amorphous gallium zinc oxide with an atomic Ga:Zn ratio of 1:1, O atom (bonded to 1 Ga and 2 Zn; 2.37 Å from the defect) at an O vacancy holding one H (charge +1; as H on metal; the missing O was bonded to 2 Ga and 2 Zn; nearest metals Zn at 1.8 Å, Zn at 2.0 Å, Ga at 2.5 Å, Zn at 3.0 Å and Ga at 3.0 Å) / LAK on r2SCAN geometries (remark: such values missed their lab check; a learned potential made the glass) / ¹⁷O quadrupole coupling C_Q (eQV_zz/h): 5.36 MHz
low-density amorphous structure of InGaZnO$_{4}$ at 5.53 grams per cubic centimetre, O atom (bonded to 1 In, 1 Ga and 1 Zn at 1.86 to 2.10 Å), defect-free, quenched sample 8 / LAK on r2SCAN geometries (remark: such values missed their lab check; a learned potential made the glass) / ¹⁷O quadrupole coupling C_Q (eQV_zz/h): 3.97 MHz
amorphous In-Ga oxide (In:Ga = 3:1), O atom (bonded to 3 In; 1.88 Å from the defect) at interstitial H (charge +1; as a hydroxyl; nearest metals Ga at 2.4 Å, In at 2.5 Å, Ga at 2.5 Å, In at 2.6 Å and In at 3.3 Å) / HSE06 on r2SCAN geometries (remark: such values missed their lab check; a learned potential made the glass) / ¹⁷O quadrupole coupling C_Q (eQV_zz/h): 4.23 MHz
a-InGaZnO (In:Ga:Zn = 4:2:3), O atom (bonded to 1 In and 3 Zn; 3.72 Å from the defect) at interstitial H (charge -1; as H on metal; nearest metals In at 1.8 Å, Zn at 2.3 Å, In at 2.8 Å, Zn at 3.0 Å and Zn at 3.1 Å) / DFT-r2SCAN (remark: such values missed their lab check; a learned potential made the glass; usually not the lowest form at this charge) / ¹⁷O quadrupole coupling C_Q (eQV_zz/h): -3.53 MHz / η$_{Q}$: 0.34
amorphous In-Ga-Zn oxide (In:Ga:Zn = 2:1:1), O atom (bonded to 3 In and 1 Ga; 3.62 Å from the defect) at an O vacancy holding one H (charge -1; as H on metal; the missing O was bonded to 2 In and 1 Ga; nearest metals Ga at 1.5 Å, In at 1.7 Å, In at 2.3 Å, Ga at 3.8 Å and In at 3.9 Å) / HSE06 on r2SCAN geometries (remark: such values missed their lab check; a learned potential made the glass; metals trap two of the electrons, and in HSE06 such forms are almost never as stable as charge +1) / ¹⁷O quadrupole coupling C_Q (eQV_zz/h): 3.09 MHz
amorphous indium gallium oxide with an atomic In:Ga ratio of 1:5, O atom (bonded to 2 In and 2 Ga; to 1 In and 2 Ga without the defect; 3.86 Å from the defect) at an O vacancy holding one H (charge +1; as H on metal; the missing O was bonded to 3 Ga; nearest metals Ga at 2.0 Å, Ga at 2.2 Å, Ga at 2.7 Å, Ga at 3.0 Å and Ga at 3.3 Å) / LAK on r2SCAN geometries (remark: such values missed their lab check; a learned potential made the glass; includes a lasting rearrangement of the glass; the sign means little, as η is near 1) / ¹⁷O quadrupole coupling C_Q (eQV_zz/h): -1.79 MHz
amorphous In-Ga oxide (In:Ga = 2:1), O atom (bonded to 2 In and 1 Ga at 1.90 to 2.17 Å), defect-free, quenched sample 2 / LAK on r2SCAN geometries (remark: such values missed their lab check; a learned potential made the glass) / ¹⁷O quadrupole coupling C_Q (eQV_zz/h): 2.09 MHz
amorphous In-Ga-Zn oxide (In:Ga:Zn = 3:1:1), O atom (bonded to 1 In and 2 Ga; 3.60 Å from the defect) at an O vacancy (charge +2; the missing O was bonded to 3 In and 1 Ga; nearest metals Ga at 2.1 Å, In at 2.5 Å, In at 2.5 Å, In at 2.7 Å and In at 3.3 Å) / LAK on r2SCAN geometries (remark: such values missed their lab check; a learned potential made the glass) / ¹⁷O quadrupole coupling C_Q (eQV_zz/h): 4.54 MHz
a-InGaZnO (In:Ga:Zn = 2:2:1), O atom (bonded to 1 In, 1 Ga and 1 Zn at 1.86 to 2.19 Å), defect-free, quenched sample 8 / LAK on r2SCAN geometries (remark: such values missed their lab check; a learned potential made the glass) / ¹⁷O quadrupole coupling C_Q (eQV_zz/h): 5.60 MHz
amorphous In-Ga-Zn oxide (In:Ga:Zn = 3:1:2), O atom (bonded to 2 In and 2 Zn; 2.57 Å from the defect) at an O vacancy holding one H (charge +1; as H on metal; the missing O was bonded to 3 In and 1 Zn; nearest metals Zn at 2.0 Å, In at 2.2 Å, In at 2.5 Å, In at 2.5 Å and In at 3.6 Å) / HSE06 on r2SCAN geometries (remark: such values missed their lab check; a learned potential made the glass) / ¹⁷O quadrupole coupling C_Q (eQV_zz/h): -1.63 MHz
a-InGaZnO (In:Ga:Zn = 1:1:4), O atom (bonded to 4 Zn at 1.98 to 2.14 Å), defect-free, quenched sample 3 / DFT-r2SCAN (remark: such values missed their lab check; a learned potential made the glass) / ¹⁷O quadrupole coupling C_Q (eQV_zz/h): -3.50 MHz / η$_{Q}$: 0.52
a-InGaZnO (In:Ga:Zn = 2:1:3), O atom (bonded to 2 In and 2 Zn; 3.36 Å from the defect) at an O vacancy holding one H (charge -1; as H on metal; the missing O was bonded to 2 In and 2 Zn; nearest metals Zn at 1.9 Å, In at 1.9 Å, Zn at 2.3 Å, In at 2.6 Å and Zn at 3.7 Å) / DFT-r2SCAN (remark: such values missed their lab check; a learned potential made the glass; it may ionize in a larger cell; metals trap two of the electrons, and in HSE06 such forms are almost never as stable as charge +1) / ¹⁷O quadrupole coupling C_Q (eQV_zz/h): 1.91 MHz / η$_{Q}$: 0.75
a-InGaZnO (In:Ga:Zn = 1:3:2), O atom (bonded to 1 In, 1 Ga and 1 Zn; 2.56 Å from the defect) at an O vacancy holding one H (charge -1; as H on metal; the missing O was bonded to 1 In and 3 Ga; nearest metals Ga at 1.8 Å, Ga at 2.2 Å, In at 2.2 Å, Ga at 2.4 Å and Ga at 3.0 Å) / DFT-r2SCAN (remark: such values missed their lab check; a learned potential made the glass; metals trap two of the electrons, and in HSE06 such forms are almost never as stable as charge +1; includes a lasting rearrangement of the glass) / ¹⁷O quadrupole coupling C_Q (eQV_zz/h): 3.78 MHz / η$_{Q}$: 0.38
amorphous indium zinc oxide with an atomic In:Zn ratio of 1:3, O atom (bonded to 3 In and 1 Zn; 3.86 Å from the defect) at an O vacancy holding two H (charge 0; as two H on metals; the missing O was bonded to 3 In and 1 Zn; nearest metals In at 2.1 Å, Zn at 2.1 Å, In at 2.2 Å, In at 2.6 Å and Zn at 2.9 Å) / HSE06 on r2SCAN geometries (remark: such values missed their lab check; a learned potential made the glass) / ¹⁷O quadrupole coupling C_Q (eQV_zz/h): -4.25 MHz
amorphous In-Ga-Zn oxide (In:Ga:Zn = 1:4:1), O atom (bonded to 3 Ga at 1.82 to 2.11 Å), defect-free, quenched sample 2 / LAK on r2SCAN geometries (remark: such values missed their lab check; a learned potential made the glass) / ¹⁷O quadrupole coupling C_Q (eQV_zz/h): 5.61 MHz
a-InGaZnO (In:Ga:Zn = 1:2:1), O atom (bonded to 1 In and 2 Ga; 3.18 Å from the defect) at an O vacancy holding one H (charge -1; as H on metal; the missing O was bonded to 3 Ga; nearest metals Ga at 1.4 Å, Zn at 2.0 Å, Ga at 2.3 Å, Zn at 3.0 Å and Ga at 3.2 Å) / LAK on r2SCAN geometries (remark: such values missed their lab check; a learned potential made the glass; metals trap two of the electrons, and in HSE06 such forms are almost never as stable as charge +1) / ¹⁷O quadrupole coupling C_Q (eQV_zz/h): 3.26 MHz
amorphous In-Zn oxide (In:Zn = 1:5), O atom (bonded to 1 In and 3 Zn at 1.96 to 2.23 Å) (the lower in coupling of 2 such), defect-free, quenched sample 2 / LAK on r2SCAN geometries (remark: such values missed their lab check; a learned potential made the glass) / ¹⁷O quadrupole coupling C_Q (eQV_zz/h): -2.93 MHz
a-InGaZnO (In:Ga:Zn = 5:1:3), O atom (bonded to 3 In and 1 Zn; 3.82 Å from the defect) at interstitial H (charge -1; as a hydroxyl; nearest metals In at 2.4 Å, In at 2.6 Å, In at 2.6 Å, Ga at 2.7 Å and In at 3.0 Å) / LAK on r2SCAN geometries (remark: such values missed their lab check; a learned potential made the glass; the structure isn't a minimum in HSE06; it may ionize in a larger cell; metals trap two of the electrons, and in HSE06 such forms are almost never as stable as charge +1) / ¹⁷O quadrupole coupling C_Q (eQV_zz/h): -1.53 MHz
amorphous Ga-Zn oxide (Ga:Zn = 1:5), O atom (bonded to 1 Ga and 2 Zn at 1.85 to 1.91 Å), defect-free, quenched sample 2 / LAK on r2SCAN geometries (remark: such values missed their lab check; a learned potential made the glass) / ¹⁷O quadrupole coupling C_Q (eQV_zz/h): 4.71 MHz
amorphous In-Ga-Zn oxide (In:Ga:Zn = 1:1:2), O atom (bonded to 4 Zn at 1.95 to 2.07 Å), defect-free, quenched sample 6 / DFT-r2SCAN (remark: such values missed their lab check; a learned potential made the glass) / ¹⁷O quadrupole coupling C_Q (eQV_zz/h): -2.67 MHz / η$_{Q}$: 0.21
amorphous form of Ga$_{2}$O$_{3}$, O atom (bonded to 3 Ga; 2.45 Å from the defect) at an O vacancy (charge 0; the missing O was bonded to 4 Ga; nearest metals Ga at 1.5 Å, Ga at 1.8 Å, Ga at 2.3 Å, Ga at 2.3 Å and Ga at 3.4 Å) / LAK on r2SCAN geometries (remark: such values missed their lab check; a learned potential made the glass) / ¹⁷O quadrupole coupling C_Q (eQV_zz/h): 4.15 MHz
amorphous indium gallium oxide with an atomic In:Ga ratio of 1:2, O atom (bonded to 2 In and 1 Ga; 3.65 Å from the defect) at interstitial H (charge -1; as a hydroxyl; nearest metals Ga at 2.5 Å, In at 2.6 Å, Ga at 2.7 Å, In at 2.7 Å and In at 3.5 Å) / HSE06 on r2SCAN geometries (remark: such values missed their lab check; a learned potential made the glass; metals trap two of the electrons, and in HSE06 such forms are almost never as stable as charge +1; includes a lasting rearrangement of the glass) / ¹⁷O quadrupole coupling C_Q (eQV_zz/h): 4.62 MHz
amorphous gallium zinc oxide with an atomic Ga:Zn ratio of 2:1, O atom (bonded to 1 Ga and 2 Zn; 3.36 Å from the defect) at interstitial H (charge -1; as a hydroxyl; nearest metals Zn at 2.6 Å, Zn at 2.6 Å, Zn at 2.6 Å, Zn at 2.7 Å and Zn at 2.7 Å) / LAK on r2SCAN geometries (remark: such values missed their lab check; a learned potential made the glass; metals trap two of the electrons, and in HSE06 such forms are almost never as stable as charge +1; includes a lasting rearrangement of the glass) / ¹⁷O quadrupole coupling C_Q (eQV_zz/h): 4.50 MHz
amorphous In2O3, O atom (bonded to 3 In; to 4 In without the defect; 3.14 Å from the defect) at an O vacancy (charge +2; the missing O was bonded to 3 In; nearest metals In at 2.1 Å, In at 2.1 Å, In at 2.3 Å, In at 3.5 Å and In at 3.6 Å) / LAK on r2SCAN geometries (remark: such values missed their lab check; a learned potential made the glass; includes a lasting rearrangement of the glass) / ¹⁷O quadrupole coupling C_Q (eQV_zz/h): 3.12 MHz
amorphous indium zinc oxide with an atomic In:Zn ratio of 2:1, O atom (bonded to 3 In and 1 Zn; 3.30 Å from the defect) at an O vacancy holding one H (charge +1; as H on metal; the missing O was bonded to 3 In and 1 Zn; nearest metals Zn at 2.2 Å, In at 2.2 Å, In at 2.3 Å, In at 2.3 Å and Zn at 3.4 Å) / LAK on r2SCAN geometries (remark: such values missed their lab check; a learned potential made the glass) / ¹⁷O quadrupole coupling C_Q (eQV_zz/h): 2.52 MHz
a-InGaZnO (In:Ga:Zn = 2:3:1), O atom (bonded to 3 In and 1 Ga at 1.94 to 2.33 Å), defect-free, quenched sample 2 / r2SCAN with semicore states (remark: such values missed their lab check; a learned potential made the glass; the sign means little, as η is near 1) / ¹⁷O quadrupole coupling C_Q (eQV_zz/h): -2.12 MHz
a-InGaZnO (In:Ga:Zn = 2:1:2), O atom (bonded to 2 Ga and 1 Zn; 2.59 Å from the defect) at interstitial H (charge -1; as H on metal; nearest metals Zn at 1.6 Å, In at 2.1 Å, Zn at 2.5 Å, Ga at 2.5 Å and Zn at 3.2 Å) / DFT-r2SCAN (remark: such values missed their lab check; a learned potential made the glass; usually not the lowest form at this charge; includes a lasting rearrangement of the glass) / ¹⁷O quadrupole coupling C_Q (eQV_zz/h): 5.73 MHz / η$_{Q}$: 0.42
amorphous indium zinc oxide with an atomic In:Zn ratio of 1:1, O atom (bonded to 1 In and 3 Zn at 1.95 to 2.11 Å), defect-free, quenched sample 3 / DFT-r2SCAN (remark: such values missed their lab check; a learned potential made the glass) / ¹⁷O quadrupole coupling C_Q (eQV_zz/h): 2.88 MHz / η$_{Q}$: 0.36
amorphous In-Ga-Zn oxide (In:Ga:Zn = 4:1:1), O atom (bonded to 1 In, 1 Ga and 2 Zn at 1.89 to 2.24 Å), defect-free, quenched sample 4 / LAK on r2SCAN geometries (remark: such values missed their lab check; a learned potential made the glass; the sign means little, as η is near 1) / ¹⁷O quadrupole coupling C_Q (eQV_zz/h): 1.92 MHz
a-InGaZnO (In:Ga:Zn = 5:1:6), O atom (bonded to 1 In and 3 Zn; to 1 In and 2 Zn without the defect; 3.70 Å from the defect) at interstitial H (charge -1; as a hydroxyl; nearest metals Zn at 2.4 Å, Zn at 2.5 Å, In at 2.7 Å, Zn at 2.9 Å and Zn at 3.3 Å) / DFT-r2SCAN (remark: such values missed their lab check; a learned potential made the glass; it may ionize in a larger cell; metals trap two of the electrons, and in HSE06 such forms are almost never as stable as charge +1) / ¹⁷O quadrupole coupling C_Q (eQV_zz/h): 3.86 MHz / η$_{Q}$: 0.45
amorphous gallium zinc oxide with an atomic Ga:Zn ratio of 5:1, O atom (bonded to 3 Ga; 2.98 Å from the defect) at an O vacancy holding one H (charge +1; as H on metal; the missing O was bonded to 3 Ga; nearest metals Ga at 1.8 Å, Ga at 2.2 Å, Ga at 2.4 Å, Ga at 3.3 Å and Ga at 3.5 Å) / DFT-r2SCAN (remark: such values missed their lab check; a learned potential made the glass) / ¹⁷O quadrupole coupling C_Q (eQV_zz/h): 5.96 MHz / η$_{Q}$: 0.32
amorphous indium gallium oxide with an atomic In:Ga ratio of 1:1, O atom (bonded to 3 In and 1 Ga; 3.03 Å from the defect) at interstitial H (charge -1; as a hydroxyl; nearest metals Ga at 2.4 Å, Ga at 2.4 Å, Ga at 2.6 Å, In at 2.9 Å and In at 3.1 Å) / LAK on r2SCAN geometries (remark: such values missed their lab check; a learned potential made the glass; it may ionize in a larger cell; metals trap two of the electrons, and in HSE06 such forms are almost never as stable as charge +1; includes a lasting rearrangement of the glass) / ¹⁷O quadrupole coupling C_Q (eQV_zz/h): -1.95 MHz